Crystal & Case & Functional & Remark & Result \\
\hline
amorphous Ga-Zn oxide (Ga:Zn = 1:5) & Zn atom (bonded to 4 O; 3.98 Å from the defect) at interstitial H (charge -1; as H on metal; nearest metals Zn at 1.5 Å, Zn at 2.0 Å, Zn at 2.7 Å, Zn at 2.8 Å and Zn at 3.0 Å) & HSE06 on r²SCAN geometries & such values missed their lab check; a learned potential made the glass; usually not the lowest form at this charge & ⁶⁷Zn NMR quadrupolar coupling parameter C_Q 24.2 MHz \\
a-Ga-Zn-O (cation ratio Ga:Zn = 1:2) & Zn atom (bonded to 4 O; 3.81 Å from the defect) at interstitial H (charge -1; as H on metal; nearest metals Zn at 1.6 Å, Zn at 1.7 Å, Zn at 2.0 Å, Zn at 2.7 Å and Zn at 3.4 Å) & HSE06 on r²SCAN geometries & such values missed their lab check; a learned potential made the glass; usually not the lowest form at this charge & ⁶⁷Zn NMR quadrupolar coupling parameter C_Q -8.2 MHz \\
a-In–Ga–Zn–O with cation ratio In:Ga:Zn = 1:3:6 & Zn atom (bonded to 4 O at 1.92 to 2.18 Å), defect-free, melt-quenched sample 6 & HSE06 on r²SCAN geometries & such values missed their lab check; a learned potential made the glass & ⁶⁷Zn NMR quadrupolar coupling parameter C_Q 24.7 MHz \\
a-In-Zn-O (cation ratio In:Zn = 1:2) & Zn atom (bonded to 5 O; to 4 O without the defect; 2.72 Å from the defect) at interstitial H (charge -1; as a hydroxyl; nearest metals Zn at 2.4 Å, In at 2.5 Å, Zn at 2.6 Å, In at 2.7 Å and Zn at 2.7 Å) & r2SCAN & such values missed their lab check; a learned potential made the glass; it may ionize in a larger cell; metals trap two of the electrons, and in HSE06 such forms are almost never as stable as charge +1 & ⁶⁷Zn NMR quadrupolar coupling parameter C_Q 25.5 MHz; η$_Q$ 0.45 \\